Simulation summary

scalar-relativistic Hartree-Fock gives a two-atom system of uncharged Sr and Ba in free space (classical trajectories on the repulsive branch of the lowest potential curve found, at the stated c.m. energy) (remark: not checked against measurements) a diffusion cross-section Q⁽¹⁾ at E = 100 eV of 6.32 Å², a diffusion cross-section Q⁽¹⁾ at E = 300 eV of 3.73 Å², a diffusion cross-section Q⁽¹⁾ at E = 1000 eV of 1.93 Å² and a diffusion cross-section Q⁽¹⁾ at E = 3000 eV of 1.02 Å².
scalar-relativistic ωB97M-V predicts that an isolated pair of neutral N and O atoms (lowest electronic state found, classical scattering by the repulsive part of the potential, by centre-of-mass energy) (remark: not checked against measurements) has a diffusion cross-section Q⁽¹⁾ at E = 100 eV of 1.14 Å², a diffusion cross-section Q⁽¹⁾ at E = 300 eV of 0.657 Å², a diffusion cross-section Q⁽¹⁾ at E = 1000 eV of 0.264 Å² and a diffusion cross-section Q⁽¹⁾ at E = 3000 eV of 0.0884 Å².
scalar-relativistic CCSD(T) gives a two-atom system of uncharged Be and Pt in free space (classical trajectories on the repulsive branch of the lowest potential curve found, at the stated c.m. energy) (remark: not checked against measurements) a diffusion cross-section Q⁽¹⁾ at E = 100 eV of 2.41 Å², a diffusion cross-section Q⁽¹⁾ at E = 300 eV of 1.37 Å², a diffusion cross-section Q⁽¹⁾ at E = 1000 eV of 0.644 Å² and a diffusion cross-section Q⁽¹⁾ at E = 3000 eV of 0.286 Å².
scalar-relativistic MP2 predicts that a two-atom system of uncharged H and Pd in free space (classical trajectories on the repulsive branch of the lowest potential curve found, at the stated c.m. energy) (remark: not checked against measurements) has a diffusion cross-section Q⁽¹⁾ at E = 100 eV of 1.02 Å², a diffusion cross-section Q⁽¹⁾ at E = 300 eV of 0.510 Å², a diffusion cross-section Q⁽¹⁾ at E = 1000 eV of 0.185 Å² and a diffusion cross-section Q⁽¹⁾ at E = 3000 eV of 0.0588 Å².
scalar-relativistic CCSD(T) predicts that a two-atom system of uncharged Re and Pb in free space (classical trajectories on the repulsive branch of the lowest potential curve found, at the stated c.m. energy) (remark: not checked against measurements; less sure, as one determinant describes the pair poorly) has a diffusion cross-section Q⁽¹⁾ at E = 100 eV of 6.09 Å² and a diffusion cross-section Q⁽¹⁾ at E = 300 eV of 3.97 Å².
scalar-relativistic PBE0 gives a two-atom system of uncharged Cs and Pt in free space (classical trajectories on the repulsive branch of the lowest potential curve found, at the stated c.m. energy) (remark: not checked against measurements) a diffusion cross-section Q⁽¹⁾ at E = 100 eV of 5.71 Å², a diffusion cross-section Q⁽¹⁾ at E = 300 eV of 3.86 Å², a diffusion cross-section Q⁽¹⁾ at E = 1000 eV of 2.27 Å² and a diffusion cross-section Q⁽¹⁾ at E = 3000 eV of 1.28 Å².
scalar-relativistic r²SCAN predicts that a two-atom system of uncharged Cl and V in free space (classical trajectories on the repulsive branch of the lowest potential curve found, at the stated c.m. energy) (remark: not checked against measurements) has a diffusion cross-section Q⁽¹⁾ at E = 100 eV of 3.19 Å², a diffusion cross-section Q⁽¹⁾ at E = 300 eV of 1.89 Å², a diffusion cross-section Q⁽¹⁾ at E = 1000 eV of 0.918 Å² and a diffusion cross-section Q⁽¹⁾ at E = 3000 eV of 0.414 Å².
scalar-relativistic CCSD(T) gives a two-atom system of uncharged Co and Tl in free space (classical trajectories on the repulsive branch of the lowest potential curve found, at the stated c.m. energy) (remark: not checked against measurements; less sure, as one determinant describes the pair poorly) a diffusion cross-section Q⁽¹⁾ at E = 100 eV of 4.73 Å² and a diffusion cross-section Q⁽¹⁾ at E = 300 eV of 2.98 Å².